First-principles data

According to r2SCAN+rVV10, HfCl4 adsorbed on a full inhibitor layer of butylphosphonic acid (bound by BuPO3H2 + OH* → PC4H10O3* + H2O; 0.7 per nm²) on methylated amorphous SiO2 with 2.8 × 10¹⁴ Si-CH3/cm² and 1.4 × 10¹⁴ OH/cm² (SiOCH model) (1.45 nm² cell) (remark: one patch of a glass that a learned potential made; the slab may have a lower form) has a shortest distance from the molecule's Cl to an inhibitor's H of 2.02 Å, a shortest distance from the molecule's Hf to the surface's O of 2.46 Å, a shortest distance from the molecule's Hf to an inhibitor's O of 2.16 Å, a height of the precursor's Hf above the undisturbed layer's top heavy atom of 0.2 Å and a net Bader charge of the adsorbed molecule of -0.07 e.

At the r2SCAN+rVV10 level, MoCl5 adsorbed on a full inhibitor layer of acetone (bound by acetone → C3H5O* + ½ H2; 4.6 per nm²) on pristine Mo(110) (1.54 nm² cell) (remark: the adsorbed precursor is ionized, so this holds only at about one per cell) shows a shortest distance from the molecule's Cl to an inhibitor's H of 2.62 Å, a height of the precursor's Mo above the undisturbed layer's top heavy atom of 2.7 Å and a net Bader charge of the adsorbed molecule of -0.84 e.

At the r2SCAN+rVV10 level, dichlorobis(cyclopentadienyl)hafnium adsorbed on a full inhibitor layer of acetic acid (bound by AcOH → C2H3O2* + ½ H2; 7.6 per nm²), less one molecule per cell, on pristine Ru(0001) (1.57 nm² cell) shows a shortest distance from the molecule's Cl to an inhibitor's H of 2.54 Å, a height of the precursor's Hf above the undisturbed layer's top heavy atom of 3.4 Å and a net Bader charge of the adsorbed molecule of 0.02 e.

At the r2SCAN+rVV10 level, HfCl4 adsorbed on a full inhibitor layer of butyl(dimethylamino)dimethylsilane (bound by SiMe2(nBu)(NMe2) → SiC8H20N* + ½ H2; 2.0 per nm²) on pristine W(110) (1.48 nm² cell) shows a shortest distance from the molecule's Cl to an inhibitor's H of 2.76 Å, a height of the precursor's Hf above the undisturbed layer's top heavy atom of -0.1 Å and a net Bader charge of the adsorbed molecule of -0.05 e.

At the r2SCAN+rVV10 level, Si2Cl6 adsorbed on a full inhibitor layer of butanethiol (bound by BuSH → C4H9S* + ½ H2; 6.1 per nm²) on pristine Cu(111) (1.48 nm² cell) shows a shortest distance from the molecule's Cl to an inhibitor's H of 2.89 Å, a height of the precursor's Si above the undisturbed layer's top heavy atom of 3.9 Å and a net Bader charge of the adsorbed molecule of 0.00 e.

At the r2SCAN+rVV10 level, MoCl5 adsorbed on a full inhibitor layer of benzoic acid (bound by PhCOOH + NH2* → C7H5O2* + NH3; 4.3 per nm²), less one molecule per cell, on NH2/NH-terminated amorphous Si3N4 (4.3 NH2/nm², 4.3 NH/nm²) (1.16 nm² cell) (remark: one patch of a glass that a learned potential made; the slab has a lower form) shows a shortest distance from the molecule's Cl to an inhibitor's H of 2.75 Å, a height of the precursor's Mo above the undisturbed layer's top heavy atom of 1.3 Å and a net Bader charge of the adsorbed molecule of -0.23 e.

At the r2SCAN+rVV10 level, MoCl5 adsorbed on a full inhibitor layer of acetic acid (bound by AcOH → C2H3O2* + ½ H2; 5.6 per nm²) on pristine TiN(100) (1.78 nm² cell) (remark: the adsorbed precursor is ionized, so this holds only at about one per cell) shows a shortest distance from the molecule's Cl to an inhibitor's H of 2.58 Å, a height of the precursor's Mo above the undisturbed layer's top heavy atom of 2.4 Å and a net Bader charge of the adsorbed molecule of -0.87 e.

At the r2SCAN+rVV10 level, MoO2Cl2 adsorbed on a full inhibitor layer of aniline (bound by aniline + OH* → C6H6N* + H2O; 2.7 per nm²) on amorphous TiO2 film surface with an areal OH density of 4.1/nm² (1.46 nm² cell) (remark: one patch of a glass that a learned potential made) shows a shortest distance from the molecule's Cl to an inhibitor's H of 2.58 Å, a shortest distance from the molecule's Mo to an inhibitor's N of 2.19 Å, a shortest distance from the molecule's O to the surface's Ti of 2.01 Å, a height of the precursor's Mo above the undisturbed layer's top heavy atom of -2.0 Å and a net Bader charge of the adsorbed molecule of -0.20 e.